At the LAK + Landauer transport level, Co on the Cu site at the (101)[010] symmetric tilt grain boundary of θ-CuAl2 (1.08 at/nm² of solute) (remark: the same calculation in r2SCAN missed its lab check on pure metals' clean boundaries; a lower structure of the clean boundary exists; may not be converged) shows a change in specific resistance relative to the clean grain boundary of 0.062 fΩ m², a specific resistance (resistance × area) of 0.739 fΩ m², a mean reflection coefficient for electrons of 41.4 % and a ballistic Landauer conductance per unit area of 0.5607 ×10¹⁵ S/m².